DFT results

## Li4OBr2 (space group I4/mmm), +2% biaxial strain in the (110) plane, other dimensions held
r2SCAN-L results
mean in-plane stress σ_∥ (positive = tensile): 1.637 GPa